First-principles data

Rh3Pt6B (R3m) was studied in DFT-r2SCAN, where its net magnetization equals 0.0 μB/atom. Within DFT-r2SCAN, L21 SnMnPd2 is found to have a bulk modulus B0 of 141 GPa.